Computed values

Bi<sub>2</sub>Se<sub>2</sub>Te, nanosheet | DFT (r2SCAN) | valence band maximum below the vacuum level 6.11 eV
PbZnSe<sub>2</sub>, nanosheet | PBE0@PBE (remark: doubtful) | valence band maximum below the vacuum level 6.88 eV
SnSSe, nanosheet, +3% equibiaxial in-plane strain | RPBE+D3+SOC (remark: doubtful) | valence band maximum below the vacuum level 6.41 eV
BiSbSe<sub>3</sub>, nanosheet | WC | valence band maximum below the vacuum level 5.57 eV
GeSb<sub>2</sub>SeTe<sub>3</sub>, nanosheet, -1% uniaxial strain along the shortest lattice vector | PBE0@PBE (remark: doubtful: the step to a band edge, which was taken from another method's bands, may not hold here) | valence band maximum below the vacuum level 6.37 eV
MoS<sub>2</sub>, nanosheet, -1.6% equibiaxial in-plane strain | revPBE | valence band maximum below the vacuum level 5.74 eV
MgSnS2, sheet, +4% uniaxial strain along a shortest lattice vector, other dimensions held | HSE06@PBE (remark: doubtful) | valence band maximum below the vacuum level 6.61 eV
V<sub>2</sub>MoReSeS<sub>7</sub>, nanosheet, lattice parameters set to W<sub>2</sub>MoReSeS<sub>7</sub> values | DFT (PBEsol) (remark: doubtful) | valence band maximum below the vacuum level 5.46 eV
InS, nanosheet | hybrid DFT (HSE06) | valence band maximum below the vacuum level 6.89 eV
ordered W<sub>0.5</sub>Mo<sub>0.5</sub>S<sub>2</sub>, nanosheet, uniaxial ΔL/L<sub>0</sub> = -2% along the in-plane direction orthogonal to a shortest lattice vector | MS2 | valence band maximum below the vacuum level 5.99 eV
InSe, sheet | DFT (r2SCAN) | valence band maximum below the vacuum level 6.28 eV
GeSb<sub>2</sub>S<sub>4</sub>, nanosheet | PW91 (remark: doubtful) | valence band maximum below the vacuum level 5.14 eV
W<sub>3</sub>S<sub>4</sub>Se<sub>2</sub>, nanosheet, +1.5% equibiaxial in-plane strain | hybrid DFT (HSE06) (remark: doubtful) | valence band maximum below the vacuum level 5.70 eV
ordered Hf<sub>0.75</sub>Ti<sub>0.25</sub>Se<sub>2</sub>, nanosheet, uniaxial ΔL/L<sub>0</sub> = +1% along the in-plane direction orthogonal to a shortest lattice vector | DFT (PBE) | valence band maximum below the vacuum level 5.47 eV
WMoSe4, sheet | DFT (PBE) | valence band maximum below the vacuum level 5.22 eV
GaP, nanosheet | HSE03 | valence band maximum below the vacuum level 5.69 eV